r2SCAN on HSE06 geometries run on alpha-Al2O3, (C_{O} + Ca_{Al}) complex, charge -1, spin 1, about C1 symmetry, nucleus: Al with 5 O at 1.87 to 2.03 Å and 1 C at 1.91 Å, 1.91 Å from the atom with the most spin finished: ²⁷Al quadrupolar coupling constant = -13.3 MHz, spin density integrated over the atom's Voronoi cell = 0.003 electrons
DD-PBE0 on HSE06 geometries run on wurtzite AlN, (Ca_{Al} + Y_{Al}) complex, charge +1, spin 1, about Cs symmetry, nucleus: Al with 4 N at 1.85 to 1.90 Å, 1.9 Å from the atom with the most spin, mean of 2 alike finished: ²⁷Al quadrupolar coupling constant = 6.61 MHz, spin density integrated over the atom's Voronoi cell = -0.005 electrons